An O atom (bonded to 2 Si of the surface) of reacted MeSO3H (split into CH4O2S (with no bond to the surface) and O (on Si)) on OH- and H-passivated Si(100)-2×1 (one of each per dimer, OH lining one side of the row and H the other) (coverage 0.85 per nm²) was studied in r²SCAN on r²SCAN+rVV10 geometries (remark: other products may be lower), where its ground-state partial charge on O from Bader analysis equals -1.63 e, its Bader charge of O with the core hole (hole charge included) equals -0.96 e and its Bader electrons gained by the adsorbate upon core-hole creation (overestimates the charge transfer) equals 0.29.
Within r²SCAN on r²SCAN+rVV10 geometries, an O atom (bonded to C; O-C 1.15 Å; one of 2 alike) of intact adsorbed Co(CO)3(NO) on bare NiAl(110) surface (coverage 1.08 per nm²) is found to have a ground-state partial charge on O from Bader analysis of -1.13 e, a Bader charge of O with the core hole (hole charge included) of -0.73 e, a Bader electrons gained by the adsorbate upon core-hole creation (overestimates the charge transfer) of 0.86 and a spread of initial-state O 1s binding-energy shifts over like sites (maximum minus minimum) of 0.12 eV.
Within r²SCAN on r²SCAN+rVV10 geometries, an O atom (bonded to C, and to Ru of the surface; one of 3 alike) of intact adsorbed dicobalt hexacarbonyl tert-butylacetylene on bare RuAl(110) (coverage 1.00 per nm²) (remark: at best metastable, as a reacted form is lower) is found to have a ground-state partial charge on O from Bader analysis of -1.12 e, a Bader charge of O with the core hole (hole charge included) of -0.76 e, a Bader electrons gained by the adsorbate upon core-hole creation (overestimates the charge transfer) of 0.89 and a spread of initial-state O 1s binding-energy shifts over like sites (maximum minus minimum) of 0.06 eV.
Mg at the Zn position in B4 ZnO (charge 0) was studied in DFT (r2SCAN), where its q<sub>Bader</sub>(O) averaged over 4 atoms 2.0 Å from the defect center equals -1.36 e, its q<sub>Bader</sub>(Zn) averaged over 11 atoms 3.2 Å from the defect center equals 1.27 e, its q<sub>Bader</sub>(O) for one atom 3.2 Å from the defect center equals -1.28 e, its q<sub>Bader</sub>(O) averaged over 2 atoms 3.8 Å from the defect center equals -1.27 e and its q<sub>Bader</sub>(O) for one atom 5.0 Å from the defect center equals -1.27 e.
Al on Hf's site next to a vacancy of O in monoclinic HfO2 [P21/c] (charge -1, on the O site with 4 Hf at 2.14 to 2.25 Å) was studied in DFT (r2SCAN) (remark: the vacancy's electrons may be shared out unevenly), where its q<sub>Bader</sub>(O) for one atom 3.0 Å from the defect center (higher of 2 distinct values at this distance) equals -1.30 e, its q<sub>Bader</sub>(O) for one atom 3.1 Å from the defect center equals -1.30 e, its q<sub>Bader</sub>(O) for one atom 3.3 Å from the defect center equals -1.31 e, its q<sub>Bader</sub>(Hf) for one atom 3.3 Å from the defect center equals 2.64 e, its q<sub>Bader</sub>(O) averaged over 2 atoms 3.4 Å from the defect center equals -1.37 e and its q<sub>Bader</sub>(O) for one atom 4.2 Å from the defect center equals -1.30 e.
A surface O atom (bonded to 3 Mo, and to Hf of the adsorbate; 0.1 Å above the adsorbate-free surface's top heavy atom; one of 2 alike) beside intact adsorbed HfF4 on 0.5 ML O(3-fold hollow)/Mo(110)-(2×1) (coverage 0.89 per nm²) was studied in r²SCAN on r²SCAN+rVV10 geometries, where its ground-state partial charge on O from Bader analysis equals -1.19 e and its Bader charge of O with the core hole (hole charge included) equals -0.80 e.
Within r²SCAN on r²SCAN+rVV10 geometries, an O atom (in CH3O3S; bonded to S, and to 2 La of the surface; accepting an H bond from O) of the adsorbed product of the step OH* + MeSO3H → O3SMe* + H2O on hydroxylated hexagonal La<sub>2</sub>O<sub>3</sub>(0001) with a surface OH concentration of 10.0 × 10¹⁴ cm⁻² (coverage 0.83 per nm²) (remark: one of several forms of this termination; the surface is metastable, as it has a lower form; the product may have lower forms) is found to have a ground-state partial charge on O from Bader analysis of -1.41 e.
Within r²SCAN on r²SCAN+rVV10 geometries, a surface O atom (bonded to O and 2 Al; 1.9 Å below the adsorbate-free surface's top heavy atom) beside reacted XeF2 (split into Xe (with no bond to the surface) and 2 × F (on Al)) on amorphous Al2O3 with 7.2 OH per nm² (coverage 0.90 per nm²) (remark: one small patch, and a learned potential made the glass; the surface is metastable, as it has a lower form; other products may be lower; less sure, as electrons probably drifted into a level that the hole pulls down) is found to have a Bader charge of O with the core hole (hole charge included) of -0.45 e.